Simulation summary

monoclinic ordered Sn$_{0.5}$Si$_{0.5}$O$_{2}$ (space group C2), biaxially strained by +1.2% in the (010) plane | mBJ | hole effective mass (harmonic mean over directions): 2.857 m_0
tetragonal Cd$_{3}$SeTe$_{2}$ (space group I-4m2), -3.6% strain along [100], no Poisson relaxation | DFT-PBEsol | hole effective mass (harmonic mean over directions): 0.123 m_0 | uniaxial stress (tension positive): -2.618 GPa
GeSi3O8 (space group Cmmm), +1.6% biaxial strain in the (001) plane | DFT-PBE | hole effective mass (harmonic mean over directions): 1.385 m_0
orthorhombic KScZr$_{2}$O$_{6}$ (space group Amm2) | DFT-PBEsol | hole effective mass (harmonic mean over directions): 1.794 m_0
orthorhombic Nb$_{2}$Se$_{5}$ (space group Pbam) | DFT (r2SCAN) (remark: doubtful: the gap is so narrow that the bands may be inverted) | hole effective mass (harmonic mean over directions): 0.485 m_0
triclinic CaGe$_{2}$O$_{5}$, [010] axis strained uniaxially by +1.5% | DFT (r2SCAN) | hole effective mass (harmonic mean over directions): 2.936 m_0
triclinic SnSiGeO$_{6}$ (space group P1), biaxially strained by +1.6% in the (010) plane | DFT (LDA) (remark: doubtful) | hole effective mass (harmonic mean over directions): 3.942 m_0
orthorhombic Cd$_{3}$BeS$_{2}$Se$_{2}$ (space group Cmm2) | PBEsol+SOC (remark: doubtful) | hole effective mass (harmonic mean over directions): 0.377 m_0
rhombohedral PbNb$_{2}$O$_{6}$ (space group R3) | DFT (r2SCAN) | hole effective mass (harmonic mean over directions): 2.077 m_0
monoclinic HfPtS$_{4}$ (space group P2/m), +1.5% equibiaxial strain in (100), other strain components zero | rev-vdW-DF2 (remark: doubtful) | hole effective mass (harmonic mean over directions): 0.760 m_0
Ba2ZnS3 (space group Pnma), -0.5% biaxial strain in the (001) plane | DFT-PBE | hole effective mass (harmonic mean over directions): 0.722 m_0 | elastic strain energy: 0.388 meV/atom | average in-plane stress (tensile positive): -0.390 GPa
rhombohedral ordered In$_{0.5}$Al$_{0.5}$Sb (space group R3m), [0001] axis strained uniaxially by -2% | DFT-PBEsol (remark: doubtful: the gap is so narrow that the bands may be inverted) | hole effective mass (harmonic mean over directions): 0.052 m_0
trigonal PbCdTe$_{2}$ (space group P3m1) | r²SCAN+rVV10 | hole effective mass (harmonic mean over directions): 0.511 m_0
SnSe, sheet, +1% biaxial strain in its plane | DFT-PBEsol | hole effective mass (harmonic mean over directions): 0.172 m_0
orthorhombic ordered SnS$_{0.5}$Se$_{0.5}$ (space group Pmn2$_{1}$), biaxially strained by +3% in the (010) plane | rev-vdW-DF2 | hole effective mass (harmonic mean over directions): 0.622 m_0 | elastic strain energy: 10.50 meV/atom | average in-plane stress (tensile positive): 2.030 GPa
TlMnF3 (space group Pm-3m) | PBEsol+U (remark: doubtful) | hole effective mass (harmonic mean over directions): 3.425 m_0
TaNbO5 (space group P21/m) | DFT-PBEsol (remark: doubtful) | hole effective mass (harmonic mean over directions): 2.250 m_0
tetragonal LuScAl$_{2}$O$_{6}$ (space group P4/mmm) | DFT-PBE | hole effective mass (harmonic mean over directions): 0.697 m_0
beta-Cu$_{2}$HgI$_{4}$ (space group I-42m), [110] axis strained uniaxially by +1.2% | DFT (LDA) (remark: doubtful: the gap is so narrow that the bands may be inverted) | hole effective mass (harmonic mean over directions): 0.324 m_0
BiVC2 (space group R3m) | DFT (LDA) (remark: doubtful: the gap is so narrow that the bands may be inverted) | hole effective mass (harmonic mean over directions): 0.561 m_0
monoclinic SnZnSi$_{2}$O$_{6}$ (space group C2/c), +2.25% equibiaxial strain in (100), other strain components zero | rSCAN | hole effective mass (harmonic mean over directions): 5.843 m_0
10H-ZnS, biaxially strained by -0.8% in the (0001) plane | DFT (r2SCAN) | hole effective mass (harmonic mean over directions): 0.468 m_0 | elastic strain energy: 1.347 meV/atom | average in-plane stress (tensile positive): -1.286 GPa [experiment: unstrained ZnS (phase not stated): hole mass = 0.58 m_e]
orthorhombic ordered Hg$_{0.25}$Zn$_{0.75}$S$_{0.5}$Se$_{0.5}$ (space group Amm2), biaxially strained by +2% in the (010) plane | GLLB-SC | hole effective mass (harmonic mean over directions): 0.279 m_0
orthorhombic ordered AlP$_{0.5}$As$_{0.25}$Sb$_{0.25}$ (space group Pmm2), at p = 6 GPa | PBE+D3 | hole effective mass (harmonic mean over directions): 0.348 m_0
YScGa2O6 (space group R3), on the lattice of YScAl2O6 | mBJ | hole effective mass (harmonic mean over directions): 3.275 m_0
tetragonal CdZrO$_{2}$Br$_{2}$ (space group P4mm), at the lattice parameters of PbZrO$_{2}$Br$_{2}$ | DFT (LDA) (remark: doubtful) | hole effective mass (harmonic mean over directions): 1.660 m_0
anatase TiO$_{2}$, biaxially strained by -1.6% in the (100) plane | mBJ | hole effective mass (harmonic mean over directions): 1.817 m_0 [experiment: unstrained TiO2 (anatase, I41/amd): hole mass = 0.8 m_e]
monoclinic ordered Ga$_{0.25}$Al$_{0.75}$P$_{0.5}$As$_{0.5}$ (space group Pm) | DFT (LDA) | hole effective mass (harmonic mean over directions): 0.247 m_0
orthorhombic ordered Sn$_{0.25}$Ge$_{0.25}$Si$_{0.5}$O$_{2}$ (space group Cmmm), biaxially strained by -1.6% in the (001) plane | optB88-vdW | hole effective mass (harmonic mean over directions): 1.410 m_0
β-quartz SiO$_{2}$, biaxially strained by +1.5% in the (10-10) plane | DFT-PBE (remark: doubtful) | hole effective mass (harmonic mean over directions): 3.106 m_0
tetragonal ordered Rb$_{0.5}$K$_{0.5}$H (space group P4/mmm) | DFT-PBE | hole effective mass (harmonic mean over directions): 0.984 m_0 | G$_{VRH}$: 9.52 GPa | polycrystalline Young's modulus (Hill): 22.86 GPa | elastic constant C$_{11}$: 25.14 GPa | elastic constant C$_{12}$: 7.30 GPa
monoclinic ordered Ge$_{0.25}$Si$_{0.75}$C (space group Cm) | GFN1-xTB (tight binding) | hole effective mass (harmonic mean over directions): 1.008 m_0